When IrPtSi2 (space group #26) (1/1 superlattice) is calculated with PBEsol, the formation energy is -0.79 eV/atom.

We ran r2SCAN on dysprosium orthovanadate (space group #141) and found that its formation energy is -3.23 eV/atom.

We ran r2SCAN on InBiTeSe (space group P3m1) (3 + 3 superlattice) and found that its formation energy is -0.35 eV/atom.

When TiCoGe (space group Pnma) is calculated with PBEsol, the formation energy is -0.69 eV/atom.

We ran RPA@r²SCAN on strontium dioxide (space group #15) and found that its formation energy is -2.16 eV/atom. When SrO2 (I4/mmm) is measured, the formation enthalpy is -153.6 kcal/mol (298 K).

We ran SOGGA on SrYLuH8 (space group #47) (1/1 superlattice) and found that its formation energy is -0.37 eV/atom.

When Mg2YLuAu4Zn4 (space group P2/m) (1 + 1 superlattice) is calculated with vdW-DF-cx (remark: doubtful: it includes the strain energy of another functional's geometry), the formation energy is -0.55 eV/atom.

We ran r2SCAN on LuTaN2 (space group #194) and found that its formation energy is -1.74 eV/atom.

When NbWIr6 (space group #164) (2/2 superlattice) is calculated with MACE-MPA-0 (machine-learned potential), the formation energy is -0.44 eV/atom.

We ran RPA@PBEsol on Cr2As (space group Fm-3m) (remark: not the ground state; doubtful: it includes the strain energy of another functional's geometry) and found that its formation energy is 0.26 eV/atom.

We ran HSE06 on ZrTl3Cd3 (space group #166) (1/1 superlattice) and found that its formation energy is -0.03 eV/atom.

When VCuIn (space group P4/nmm) is calculated with r2SCAN, the formation energy is 0.02 eV/atom.